DFT results

formula  case  method  remark  result
loss of H⁺ from [VOCl$_{2}$(H$_{2}$O)$_{3}$]⁺ to give [VOCl$_{2}$(OH)(H$_{2}$O)$_{2}$] in water  -  r²SCAN-D4/SMD//B3LYP-D4 with no outer waters and a literature proton hydration energy  the same calculation in ωB97M-V/SMD missed its lab check; the method's mean absolute error on like measurements is 4.0 log units  acidity constant pK_a at 25 °C -12.1
the aqueous equilibrium [Sr(H2O)9]²⁺ ⇌ [Sr(OH)(H2O)7]⁺ + H2O + H⁺  -  r²SCAN-D4/SMD//B3LYP-D4 with 12 explicit outer waters  the same calculation in ωB97M-V/SMD missed its lab check; the method's mean absolute error on like measurements is 2.6 log units  acidity constant pK_a at 25 °C 10.9
ionization of [Ga(CH$_{3}$N$_{5}$)(OH)(H$_{2}$O)$_{4}$]²⁺ in water to H⁺ and the conjugate base [Ga(CH$_{3}$N$_{5}$)(OH)$_{2}$(H$_{2}$O)$_{3}$]⁺  ligand, in any protonation state: 5-aminotetrazolate  ωB97M-V/SMD//B3LYP-D4 with 12 explicit outer waters plus a DLPNO-CCSD(T) correction found without them  the same calculation in ωB97M-V/SMD missed its lab check; the method's mean absolute error on like measurements is 1.9 log units  acidity constant pK_a at 25 °C 4.5
[WO$_{2}$(H$_{2}$PO$_{4}$)(OH)(H$_{2}$O)$_{2}$] = [WO$_{2}$(HPO$_{4}$)(OH)(H$_{2}$O)$_{2}$]⁻ + H⁺ in aqueous solution  ligand, in any protonation state: phosphate  ωB97M-V/SMD//B3LYP-D4 with no outer waters and a literature proton hydration energy  this method missed its lab check; the method's mean absolute error on like measurements is 4.1 log units  acidity constant pK_a at 25 °C -1.9; standard reaction free energy ΔG° at 25 °C -10.6 kJ mol⁻¹
solution-phase equilibrium [TaF$_{2}$(OH)$_{4}$]⁻ ⇄ [TaOF$_{2}$(OH)$_{3}$]²⁻ + H⁺ (solvent: water)  -  ωB97M-V/SMD//B3LYP-D4 with 12 explicit outer waters  this method missed its lab check; the method's mean absolute error on like measurements is 1.6 log units  acidity constant pK_a at 25 °C 6.2; standard reaction free energy ΔG° at 25 °C 35.4 kJ mol⁻¹
deprotonation of aqueous [ZrF$_{3}$(OH)(H$_{2}$O)$_{4}$] to give [ZrF$_{3}$(OH)$_{2}$(H$_{2}$O)]⁻, 2 H$_{2}$O and H⁺  -  LC-ωPBE-D3(BJ)/SMD//B3LYP-D4 with no outer waters and a literature proton hydration energy  the same calculation in ωB97M-V/SMD missed its lab check; the method's mean absolute error on like measurements is 4.1 log units  acidity constant pK_a at 25 °C -0.1
the aqueous equilibrium [PO2(OH)2]⁻ ⇌ [PO3(OH)]²⁻ + H⁺  -  ωB97M-V/SMD//B3LYP-D4 with no outer waters and a literature proton hydration energy  this method missed its lab check; the method's mean absolute error on like measurements is 4.1 log units  acidity constant pK_a at 25 °C 11.2; standard reaction free energy ΔG° at 25 °C 63.8 kJ mol⁻¹
the aqueous equilibrium [Fe(C3H4N2)(H2O)5]²⁺ ⇌ [Fe(C3H4N2)(OH)(H2O)4]⁺ + H⁺  ligand, in any protonation state: imidazole  PBE0-D3(BJ)/SMD//B3LYP-D4 with 12 explicit outer waters  the same calculation in ωB97M-V/SMD missed its lab check; the method's mean absolute error on like measurements is 2.2 log units  acidity constant pK_a at 25 °C 6.9
the aqueous equilibrium [In(NH2OH)(H2O)5]³⁺ ⇌ [In(NH2OH)(OH)(H2O)4]²⁺ + H⁺  ligand, in any protonation state: hydroxylamine  LC-ωPBE-D3(BJ)/SMD//B3LYP-D4 with no outer waters and a literature proton hydration energy  the same calculation in ωB97M-V/SMD missed its lab check; the method's mean absolute error on like measurements is 4.1 log units  acidity constant pK_a at 25 °C 0.3
aqueous deprotonation reaction [Pb(HO$_{2}$)(H$_{2}$O)$_{5}$]⁺ → [Pb(HO$_{2}$)(OH)(H$_{2}$O)$_{2}$] + H⁺ + 2 H$_{2}$O  ligand, in any protonation state: peroxide  r²SCAN-D4/SMD//B3LYP-D4 with 12 explicit outer waters  the same calculation in ωB97M-V/SMD missed its lab check; the method's mean absolute error on like measurements is 2.6 log units  acidity constant pK_a at 25 °C 5.8
aqueous equilibrium [Bi(NH3)(H2O)7]³⁺ ⇌ [Bi(NH3)(OH)(H2O)4]²⁺ + 2 H2O + H⁺  -  ωB97M-V/SMD//B3LYP-D4 with 12 explicit outer waters  this method missed its lab check; the method's mean absolute error on like measurements is 1.6 log units  acidity constant pK_a at 25 °C 4.8; standard reaction free energy ΔG° at 25 °C 27.3 kJ mol⁻¹
loss of H⁺ from [Sc(OH)$_{2}$(H$_{2}$O)$_{4}$]⁺ to give [Sc(OH)$_{3}$(H$_{2}$O)$_{3}$] in water  -  ωB97M-V/SMD//B3LYP-D4 with 12 explicit outer waters  this method missed its lab check; the method's mean absolute error on like measurements is 1.6 log units  acidity constant pK_a at 25 °C 8.1; standard reaction free energy ΔG° at 25 °C 46.1 kJ mol⁻¹
acid dissociation C$_{2}$H$_{3}$O$_{2}$S⁻ ⇌ C$_{2}$H$_{2}$O$_{2}$S²⁻ + H⁺ in aqueous solution  ligand, in any protonation state: thioglycolate  PBE0-D3(BJ)/SMD//B3LYP-D4 with 12 explicit outer waters  the method's mean absolute error on like measurements is 1.6 log units  acidity constant pK_a at 25 °C 5.7
the aqueous equilibrium [TiF2(OH)2(H2O)2] ⇌ [TiF2(OH)3(H2O)]⁻ + H⁺  -  PBE0-D3(BJ)/SMD//B3LYP-D4 with 12 explicit outer waters  the same calculation in ωB97M-V/SMD missed its lab check; the method's mean absolute error on like measurements is 2.2 log units  acidity constant pK_a at 25 °C 5.9
the aqueous equilibrium [Fe(C2H7O7P2)(OH)(H2O)4]⁺ ⇌ [Fe(C2H6O7P2)(OH)(H2O)3] + H2O + H⁺  ligand, in any protonation state: 1-hydroxyethane-1,1-diphosphonate  r²SCAN-D4/SMD//B3LYP-D4 with no outer waters and a literature proton hydration energy  the same calculation in ωB97M-V/SMD missed its lab check; the method's mean absolute error on like measurements is 4.0 log units  acidity constant pK_a at 25 °C -2.2
the aqueous equilibrium [WO2(C3H3O4)(OH)(H2O)] ⇌ [WO2(C3H2O4)(OH)(H2O)]⁻ + H⁺  ligand, in any protonation state: malonate  r²SCAN-D4/SMD//B3LYP-D4 with no outer waters and a literature proton hydration energy  the same calculation in ωB97M-V/SMD missed its lab check; the method's mean absolute error on like measurements is 4.0 log units  acidity constant pK_a at 25 °C -2.2
formation of [Bi(HO$_{2}$)(OH)(H$_{2}$O)$_{3}$]⁺(aq) from [Bi(H$_{2}$O$_{2}$)(OH)(H$_{2}$O)$_{4}$]²⁺(aq) with release of H⁺ and H$_{2}$O into solution  ligand, in any protonation state: peroxide  ωB97M-V/SMD//B3LYP-D4 with 12 explicit outer waters plus a DLPNO-CCSD(T) correction found without them  the same calculation in ωB97M-V/SMD missed its lab check; the method's mean absolute error on like measurements is 1.9 log units  acidity constant pK_a at 25 °C 0.6
acid ionization of [MoO$_{2}$F$_{2}$(H$_{2}$O)$_{2}$] to [MoO$_{2}$F$_{2}$(OH)]⁻ and H⁺ with loss of H$_{2}$O in aqueous solution  -  LC-ωPBE-D3(BJ)/SMD//B3LYP-D4 with no outer waters and a literature proton hydration energy  the same calculation in ωB97M-V/SMD missed its lab check; the method's mean absolute error on like measurements is 4.1 log units  acidity constant pK_a at 25 °C 1.9
deprotonation of aqueous [Ti(OH)$_{4}$(H$_{2}$O)$_{2}$] to give [TiO(OH)$_{3}$]⁻, 2 H$_{2}$O and H⁺  -  PBE0-D3(BJ)/SMD//B3LYP-D4 with 12 explicit outer waters  the same calculation in ωB97M-V/SMD missed its lab check; the method's mean absolute error on like measurements is 2.2 log units  acidity constant pK_a at 25 °C 1.0
the aqueous equilibrium [CrO3(OH)]⁻ ⇌ [CrO4]²⁻ + H⁺  -  ωB97M-V/C-PCM//B3LYP-D4 with no outer waters and a literature proton hydration energy  the same calculation in ωB97M-V/SMD missed its lab check  acidity constant pK_a at 25 °C 16.2
formation of [Cr(OH)(H$_{2}$O)$_{4}$]⁺(aq) from [Cr(H$_{2}$O)$_{6}$]²⁺(aq) with release of H⁺ and H$_{2}$O into solution  -  r²SCAN-D4/SMD//B3LYP-D4 with no outer waters and a literature proton hydration energy  the same calculation in ωB97M-V/SMD missed its lab check; the method's mean absolute error on like measurements is 4.0 log units  acidity constant pK_a at 25 °C 4.6
solution-phase equilibrium [NiF$_{3}$(H$_{2}$O)$_{3}$]⁻ ⇄ [NiF$_{3}$(OH)(H$_{2}$O)$_{2}$]²⁻ + H⁺ (solvent: water)  -  r²SCAN-D4/SMD//B3LYP-D4 with no outer waters and a literature proton hydration energy  the same calculation in ωB97M-V/SMD missed its lab check; the method's mean absolute error on like measurements is 4.0 log units; a species may have a lower form  acidity constant pK_a at 25 °C 16.6
ionization of [In(C$_{2}$H$_{7}$O$_{7}$P$_{2}$)(H$_{2}$O)$_{4}$]²⁺ in water to H⁺ and the conjugate base [In(C$_{2}$H$_{6}$O$_{7}$P$_{2}$)(H$_{2}$O)$_{4}$]⁺  ligand, in any protonation state: 1-hydroxyethane-1,1-diphosphonate  r²SCAN-D4/SMD//B3LYP-D4 with 12 explicit outer waters  the same calculation in ωB97M-V/SMD missed its lab check; the method's mean absolute error on like measurements is 2.6 log units  acidity constant pK_a at 25 °C -1.2
loss of H⁺ from [In(C$_{6}$H$_{4}$O$_{2}$)(H$_{2}$O)$_{4}$]⁺ to give [In(C$_{6}$H$_{4}$O$_{2}$)(OH)(H$_{2}$O)$_{3}$] in water  ligand, in any protonation state: catecholate  DLPNO-CCSD(T)/CBS//B3LYP-D4 plus ωB97M-V/SMD solvation with no outer waters and a literature proton hydration energy  the same calculation in ωB97M-V/SMD missed its lab check; the method's mean absolute error on like measurements is 4.4 log units  acidity constant pK_a at 25 °C 3.9
acid dissociation equilibrium [Mo(NH$_{3}$)(H$_{2}$O)$_{5}$]³⁺ ⇌ [Mo(NH$_{3}$)(OH)(H$_{2}$O)$_{4}$]²⁺ + H⁺ in water  -  ωB97M-V/C-PCM//B3LYP-D4 with no outer waters and a literature proton hydration energy  the same calculation in ωB97M-V/SMD missed its lab check  acidity constant pK_a at 25 °C -7.6
the aqueous equilibrium [Ni(C6H5N3)(H2O)5]²⁺ ⇌ [Ni(C6H4N3)(H2O)5]⁺ + H⁺  ligand, in any protonation state: benzotriazole  ωB97M-V/C-PCM//B3LYP-D4 with no outer waters and a literature proton hydration energy  the same calculation in ωB97M-V/SMD missed its lab check  acidity constant pK_a at 25 °C 3.1
ionization of [Ru(NO$_{3}$)(H$_{2}$O)$_{5}$]²⁺ in water to H⁺ and the conjugate base [Ru(NO$_{3}$)(OH)(H$_{2}$O)$_{4}$]⁺  ligand, in any protonation state: nitrate  PBE0-D3(BJ)/SMD//B3LYP-D4 with 12 explicit outer waters  the same calculation in ωB97M-V/SMD missed its lab check; the method's mean absolute error on like measurements is 2.2 log units  acidity constant pK_a at 25 °C 2.1
[Si(H$_{3}$SiO$_{4}$)$_{2}$(OH)$_{2}$] = [Si(H$_{2}$SiO$_{4}$)(H$_{3}$SiO$_{4}$)(OH)$_{2}$]⁻ + H⁺ in aqueous solution  ligand, in any protonation state: silicate  DLPNO-CCSD(T)/CBS//B3LYP-D4 plus ωB97M-V/SMD solvation with no outer waters and a literature proton hydration energy  the same calculation in ωB97M-V/SMD missed its lab check; the method's mean absolute error on like measurements is 4.4 log units  acidity constant pK_a at 25 °C 8.5
acid dissociation equilibrium [Cr(H$_{2}$O)$_{6}$]³⁺ ⇌ [Cr(OH)(H$_{2}$O)$_{5}$]²⁺ + H⁺ in water  -  PBE0-D3(BJ)/SMD//B3LYP-D4 with no outer waters and a literature proton hydration energy  the same calculation in ωB97M-V/SMD missed its lab check; the method's mean absolute error on like measurements is 4.1 log units  acidity constant pK_a at 25 °C -3.4
[Si(C$_{4}$H$_{5}$O$_{6}$)(OH)$_{3}$] = [Si(C$_{4}$H$_{4}$O$_{6}$)(OH)$_{3}$]⁻ + H⁺ in aqueous solution  ligand, in any protonation state: L-tartrate  LC-ωPBE-D3(BJ)/SMD//B3LYP-D4 with no outer waters and a literature proton hydration energy  the same calculation in ωB97M-V/SMD missed its lab check; the method's mean absolute error on like measurements is 4.1 log units  acidity constant pK_a at 25 °C 1.7
the aqueous equilibrium [Ga(C2H4NO2)(H2O)4]²⁺ ⇌ [Ga(C2H4NO2)(OH)(H2O)3]⁺ + H⁺  ligand, in any protonation state: glycinate  ωB97M-V/SMD//B3LYP-D4 with 12 explicit outer waters plus a DLPNO-CCSD(T) correction found without them  the same calculation in ωB97M-V/SMD missed its lab check; the method's mean absolute error on like measurements is 1.9 log units  acidity constant pK_a at 25 °C 1.4
acid dissociation equilibrium HCN ⇌ H⁺ + CN⁻ in aqueous solution  ligand, in any protonation state: cyanide  ωB97M-V/SMD//B3LYP-D4 with 12 explicit outer waters plus a DLPNO-CCSD(T) correction found without them  the method's mean absolute error on like measurements is 1.0 log units  acidity constant pK_a at 25 °C 7.8